Calculated properties

According to r²SCAN, GeSi2S6 in C2/c, No. 15 has a F_vib including zero-point energy at 50 K of 51 meV per atom, a F_vib including zero-point energy at 100 K of 48 meV per atom, a F_vib including zero-point energy at 200 K of 34 meV per atom, a F_vib including zero-point energy at 298 K of 12 meV per atom, a F_vib including zero-point energy at 600 K of -96 meV per atom and a F_vib including zero-point energy at 1000 K of -296 meV per atom.
According to r²SCAN, Tl6TeO6 in R-3, No. 148 has a F_vib including zero-point energy at 50 K of 37 meV per atom, a F_vib including zero-point energy at 100 K of 30 meV per atom, a F_vib including zero-point energy at 200 K of 4 meV per atom, a F_vib including zero-point energy at 298 K of -31 meV per atom, a F_vib including zero-point energy at 600 K of -179 meV per atom and a F_vib including zero-point energy at 1000 K of -434 meV per atom.
According to r²SCAN, Li4GeO4 in Cmcm, No. 63 has a 1D u_rms(Li) at 0 K of 0.079 Å, a 1D u_rms(Ge) at 0 K of 0.035 Å and a 1D u_rms(O) at 0 K of 0.056 Å.
At the r2SCAN+rVV10 level, UP2S7 in Fddd, No. 70 (at a temperature of 600 K) shows a lattice thermal conductivity (κl) along [100] of 0.48 W m⁻¹ K⁻¹, a κL along b of 0.73 W m⁻¹ K⁻¹ and a κph ∥ c of 1.1 W m⁻¹ K⁻¹.
At the HSE level, Sr4PtO6 in R-3c, No. 167 shows a high-frequency dielectric constant of 4.02, a real part of the refractive index of 2.00, a birefringence δ of 0.055, a normal-incidence reflectivity from ε∞ of 0.112 and an electronic polarizability αe of 19.6 Å³ per formula unit.
At the r²SCAN level, GaAlSe3 in Cmc21, No. 36 (remark: signs depend on the cell's orientation) shows a second-order NLO tensor element d33 of 11.9 pm/V, a second-order NLO tensor element d32 of -4.82 pm/V and a second-order NLO tensor element d31 of -2.56 pm/V.
At the r²SCAN level, CaTa4O11 in P6322 shows a wavenumber of the highest-lying longitudinal polar phonon of 908 cm-1.
At the HSE06 + SOC level, Hf2ZrNiPd3As4 in Pm shows a Seebeck coefficient α (undoped, direction of maximum σ, T = 300 K) of 5 uV/K, a Seebeck coefficient α (undoped, direction of maximum σ, T = 600 K) of 9 uV/K, a Seebeck coefficient α (undoped, direction of maximum σ, T = 900 K) of 15 uV/K, a Seebeck coeff. (intrinsic, 2nd most conductive direction, 300 K) of -4 uV/K, a Seebeck coeff. (intrinsic, 2nd most conductive direction, 600 K) of -9 uV/K and a Seebeck coeff. (intrinsic, 2nd most conductive direction, 900 K) of -13 uV/K.
According to r2SCAN + SOC, hole carriers in K2AuP in Cmcm, No. 63 (remark: The undoped crystal's own electrons and holes change the coefficient by 10 μV/K or more up to 10¹⁹ per cm³ at 900 K, and the second set's often at heavier doping and lower temperature too. Those values hang on the gap, and on giving electrons and holes the same relaxation time. r2SCAN usually makes a gap too narrow. HSE06 gives these bands a gap of 1.41 eV) has a Seebeck coefficient α for a doping density of 1e+18/cm³ at room temperature of 653 uV/K, a Seebeck coefficient α for a doping density of 1e+19/cm³ at room temperature of 456 uV/K, a Seebeck coefficient α for a doping density of 1e+20/cm³ at room temperature of 265 uV/K and a Seebeck coefficient α for a doping density of 1e+21/cm³ at room temperature of 103 uV/K.
At the r²SCAN level, Mg2AlSbO6 in R3 shows a wavenumber of the highest-lying longitudinal polar phonon of 793 cm-1.
At the r2SCAN and r2SCAN+rVV10 level, 3R-MoSeS in R3m (remark: signs depend on the cell's orientation) shows a lattice contribution to the linear electro-optic coefficient r33 of 0.55 pm/V, a lattice contribution to the linear electro-optic coefficient r51 of 0.07 pm/V, a lattice contribution to the linear electro-optic coefficient r13 of 0.07 pm/V and a lattice contribution to the linear electro-optic coefficient r22 of 0.10 pm/V.
At the r2SCAN+U level, Sr2NiO4 in Fd-3m, No. 227 (remark: has imaginary modes) shows a minimum phonon frequency (negative if imaginary) of -54 cm-1.
At the r2SCAN+rVV10 level, Cu2WSe4 in I-42m (at 300 K) shows a lattice thermal conductivity κL of 4.6 W m⁻¹ K⁻¹, a lattice thermal conductivity without isotope scattering of 4.7 W m⁻¹ K⁻¹, a phonon thermal conductivity for a grain size of 100 nm of 3.0 W m⁻¹ K⁻¹, a lattice component of thermal diffusivity of 2.8 mm²/s, an isochoric volumetric heat capacity of 1.66 MJ/(m³ K) and a mode-heat-capacity-weighted average anharmonic linewidth as a percentage of frequency of 1.1.
According to r2SCAN+U+rVV10, W6PCl17 in C2, No. 5 has a cV(298 K) of 0.315 J g⁻¹ K⁻¹.
At the r2SCAN+rVV10 level, Ba2Zn2P3 in C2/m (remark: without LO-TO splitting) shows a maximum zone-center phonon frequency (no LO-TO splitting) of 407 cm-1.
According to PBEsol on HSE06 bands, electron carriers in Si2ON2 in Cmc21, No. 36 has a 300 K charge-carrier drift mobility parallel to the a-axis of 320 cm²/(V s), a drift mobility along the b axis at room temperature of 260 cm²/(V s) and a μ_drift (∥ c, 300 K) of 250 cm²/(V s).